DFT results

crystal	space group	case	functional	remark	isotropic ⁹¹Zr hyperfine coupling a [MHz]
HfZrO$_{4}$	Pc	($\mathrm{F_{O}}$ + $\mathrm{v_{O}}$) complex, polar orthorhombic phase, Hf and Zr in alternate (001) planes, charge 0, spin 1/2, on the O site with 2 Hf and 1 Zr at a mean 2.11 Å and the O site with 2 Hf and 2 Zr at a mean 2.19 Å, about C1 symmetry, nucleus: Zr with 7 O at 2.03 to 2.30 Å, 3.56 Å from the atom with the most spin	r2SCAN on HSE06 geometries	hardly checked against measurements for such a metal; much of the isotropic part may be the PAW potential's error; the isotropic part is numerically unsure by about 3 MHz; the orbital term is left out, and may be large; the isotropic part lacks core polarization; in a test radical the isotropic part was over 25% off the all-electron value	-7.00
monoclinic ZrO$_{2}$	-	$\mathrm{H_{i}}$ defect, charge 0, spin 1/2, about C1 symmetry, nucleus: Zr with 7 O at 2.13 to 2.26 Å and 1 H at 2.36 Å, with the most spin	DD-PBE0 on HSE06 geometries	hardly checked against measurements for such a metal; this charge is never the stable one; much of the isotropic part may be the PAW potential's error; the isotropic part is numerically unsure by about 3 MHz; the orbital term is left out, and may be large; the isotropic part lacks core polarization	58.3
zircon-type ZrSiO$_{4}$	-	$\mathrm{N_{O}}$ defect, charge 0, spin 1/2, about Cs symmetry, nucleus: Zr with 7 O at 2.13 to 2.33 Å and 1 N at 2.28 Å, 2.28 Å from the atom with the most spin	DD-PBE0 on HSE06 geometries	the isotropic part is numerically unsure by about 3 MHz; the isotropic part lacks core polarization	8.81